* pristine W(110), reaction MoCl5 → MoCl4* + Cl* at a full inhibitor layer of imidazole (bound by imidazole → C3H3N2* + ½ H2; 6.1 per nm²), less one molecule per cell,, 1.48 nm² surface unit cell, gas-phase pressure of 10 Pa: transition-state theory on optB88-vdW//r2SCAN+rVV10 (remark: not checked against measurements; each molecule is taken to wait as the bound ion; the adsorbed precursor is ionized, so this holds only at about one per cell; the inhibitors move aside, over an unknown barrier; with estimated vibrations) log10 of the site-normalised forward rate (s⁻¹) at 400 °C, reverse step neglected 4.1